Simulation summary

crystal; case; method; remark; ⁷¹Ga QCC (C_Q) [MHz]; electric-field-gradient (EFG) asymmetry η
InGaZnO4 quenched into the amorphous state at 3 K ps⁻¹; "Ga atom (bonded to 4 O; 2.97 Å from the defect) at an O vacancy holding one H (charge +1; as H on metal; the missing O was bonded to 2 In and 1 Zn; nearest metals Zn at 2.1 Å, In at 2.1 Å, In at 2.1 Å, Ga at 3.0 Å and Zn at 3.5 Å)"; DFT-r2SCAN; "such values missed their lab check; a learned potential made the glass; the sign means little, as η is near 1"; -18.6; 0.90